Calculated properties

crystal	space group	system	theory	remark	result	measured
ordered Sn₀.₇₅Si₀.₂₅	P4̄m2	+1.6% uniaxial strain along [110]	r2SCAN	-	E(ε) − E(0) 1.370 meV atom⁻¹; σ_uniaxial (tensile > 0) 0.963 GPa	-
BaSrHf₂O₆	Fm3̄m	-	rSCAN	-	me* 0.48 m_e	-
rock-salt magnesium oxide	-	+3% uniaxial strain along [111], other dimensions held	LDA	-	average ε∞ 3.252; zero-frequency electronic refractive index (directional average) 1.803; ne − no 0.015	unstrained MgO (Fm-3m): electronic permittivity 3 (square of refractive index); unstrained MgO (periclase, Fm-3m): refractive index 1.737 (single crystal, at 589 nm, synthetic)
Au3PdSn4	P2/m	-2% uniaxial strain along [100]	PET-OMat-S (machine-learned potential)	-	atomic volume 22.9 Å^3/atom	-
FeZn₁₃	C2/m	-1% biaxial strain in the (001) plane	PBE	-	distance from zinc to the furthest atom in its first coordination sphere 3.227 Å; out-of-plane strain ε⊥ for the (001) orientation 0.865 %	-
FeSi-type RuSi	P213	-	PBE	-	atomic volume 13.3 Å^3/atom	-
AuCu₃Sn₄	P2/m	-1.5% uniaxial strain along [100]	PBEsol	-	distance from gold to the furthest atom in its first coordination sphere 2.811 Å; average lateral strain 0.411 %	-
TiTaSi₄	F222	at 16 GPa	RPBE	-	near-Fermi-level density of states (DOS, window half-width ≈ 0.2 eV) 0.240 states/eV per atom	-
RuIrNiAl	R3m	-	LDA	-	near-Fermi-level density of states (DOS, window half-width ≈ 0.2 eV) 1.160 states/eV per atom	-
ordered In₀.₇₅Al₀.₂₅P	R3m	-	PBEsol	-	ΔEf -0.28 eV/atom	-
Mo3SnS8	Imm2	-	PBE+D3(BJ)	-	atomic volume 18.6 Å^3/atom	-
TaNbAsP	Imm2	-0.5% biaxial strain in the (100) plane	r2SCAN	doubtful: the k-mesh, or the interpolation on it, may be too coarse	near-Fermi-level density of states (DOS, window half-width ≈ 0.2 eV) 0.135 states/eV per atom	-
NiSi2	Fm-3m	-	PBE	-	c44 66.59 GPa	-
ordered Zr₀.₂Ti₀.₈N	I4/m	-	PBEsol	-	atomic volume 9.9 Å^3/atom	-
Pb2LaTaO6	P4/mmm	-	r2SCAN	-	ΔEf -2.17 eV/atom	-
zirconium germanate (ZrGeO₄)	P2₁	-	SevenNet-0 (machine-learned potential)	doubtful: it relaxed to a cell whose proportions differ from the given one's by over 8%	ΔEf -2.42 eV/atom	-
TiMoS₅	Pmn2₁	at 4 GPa	TPSS	-	theoretical energy gap 0.00 eV	-
Ga₄AlPAs₄	R3m	-	SevenNet-0+D3(BJ) (machine-learned potential)	-	Hill shear modulus 28.61 GPa; modulus of elasticity (Hill average) 75.45 GPa; c11 110.4 GPa; c12 50.35 GPa; c13 45.87 GPa; c33 118.7 GPa	-
In2GaP2As	Imm2	-	HSE06@PBE	-	theoretical energy gap 1.45 eV	-
ordered In₀.₅Al₀.₅N	P3m1	+1.5% biaxial strain in the (0001) plane	PBE	doubtful	average ε∞ 6.431; zero-frequency electronic refractive index (directional average) 2.536	-
TaNbW₂S₈	Pmm2	-	PBE+D3(BJ)	-	ΔEf -1.07 eV/atom	-
Ga₂B₂AsSb₃	Pm	-	MACE-MPA-0 (machine-learned potential)	-	Hill shear modulus 33.41 GPa; modulus of elasticity (Hill average) 86.41 GPa; Poisson's ratio (Voigt–Reuss–Hill average) 0.293; empirical Vickers hardness estimate 5.045 GPa; polycrystalline longitudinal elastic wave velocity vl 4.523 km/s; transverse sound velocity vt of the polycrystalline aggregate 2.446 km/s	-
V₂MoO₈	-	nanosheet, +1% uniaxial strain along a shortest lattice vector	r2SCAN	-	theoretical energy gap 1.55 eV	-
Ga₃Al₃N₅P	Cm	-	PBE+D4	-	atomic volume 12.3 Å^3/atom	-